Zr3Pt2PdAlIn2 (Amm2) by DFT-PBEsol -> speed of sound (shear waves, polycrystal) 2.548 km s⁻¹, ΘD (elastic) 320.8 K
CsFeI2Br (C2/m) by DFT-PBEsol -> speed of sound (shear waves, polycrystal) 0.867 km s⁻¹, ΘD (elastic) 84.71 K
Cd3HgSe3S (Amm2) by PET-OMat-S (machine-learned potential) -> speed of sound (shear waves, polycrystal) 1.614 km s⁻¹, ΘD (elastic) 175.5 K
Fe5Sb2As2 (Imm2) by PET-OMat-S (machine-learned potential) -> speed of sound (shear waves, polycrystal) 2.495 km s⁻¹, ΘD (elastic) 331.5 K
Be2Ge2PSbAs2 (C2) by GAM -> speed of sound (shear waves, polycrystal) 3.350 km s⁻¹, ΘD (elastic) 395.5 K
FePdNi2Pt (P1) by PET-OMat-S (machine-learned potential) -> speed of sound (shear waves, polycrystal) 2.437 km s⁻¹, ΘD (elastic) 344.5 K
Mg4TiIn (Amm2) by SevenNet-l3i5 (machine-learned potential) -> speed of sound (shear waves, polycrystal) 1.808 km s⁻¹, ΘD (elastic) 217.4 K
HfZrMoSi2 (Cmmm) by DFT-r2SCAN -> speed of sound (shear waves, polycrystal) 3.701 km s⁻¹, ΘD (elastic) 476.2 K